DFT results

Formula & System & Method & Remark & Result \\
\hline
clean W(110) & C atom (bonded to 3 C and Ru, and to W of the surface) of intact adsorbed (2,4-dimethylpentadienyl)(ethylcyclopentadienyl)ruthenium, surface coverage 0.88 nm⁻² & PBEsol ΔSCF on r2SCAN+rVV10 geometries & its lab check passed, but had no case like this; partly dissociated, with a bond stretched by over 18% & BE(C 1s) relative to the Fermi edge with single-line experimental calibration 285.09 eV \\
AlN(10-10) fully covered with Al-NH2 and N-H groups (one NH2 per top Al, one H per top N) & C atom (bonded to 3 H and Al; C-Al 1.95 Å) of intact adsorbed AlMe2Cl, surface coverage 1.08 nm⁻² & HSE06 ΔSCF on r2SCAN+rVV10 geometries & its lab check passed, but had no case like this & C 1s binding energy (referenced to the vacuum level of the adsorbate-free surface, calibrated to one measured line) 287.44 eV \\